Calculated properties

Ti2VPt [Ama2]
functional: GGA-PBEsol
calculated E_gap: 0.00 eV